Computed values

With DFT-LDA, we obtain for Ba2CoB2O6 in R-3m, #166 (+3.6% biaxial strain in the (0001) plane, other dimensions held) a near-EF spin polarization of -99.97 % and a largest local magnetic moment (spin contribution) of 2.520 μB.
With DFT (r2SCAN), we obtain for SrEu4Ag5 in P4/mmm, #123 a near-EF spin polarization of 37.43 %, a modulus of rigidity (Hill average) of 17.35 GPa, an isotropic Young's modulus in the Voigt–Reuss–Hill (VRH) scheme of 45.04 GPa, an elastic stiffness c11 of 54.03 GPa, an elastic stiffness c12 of 29.98 GPa and an elastic stiffness c13 of 27.69 GPa.
Calculations on YbFeIn5 in P4/mmm, #123 with DFT (r2SCAN) (remark: not the ground state; 4f moments left out) yield a near-EF spin polarization of -29.80 % and a largest local magnetic moment (spin contribution) of 2.552 μB.
Calculations on NbMoTi2O8 in C222, #21 (-1.5% biaxial strain in the (001) plane) with DFT (PBEsol) yield a near-EF spin polarization of 40.98 %, a largest local magnetic moment (spin contribution) of 1.505 μB, a strain energy of 2.667 meV/atom and a mean in-plane normal stress in the tension-positive convention of -2.125 GPa.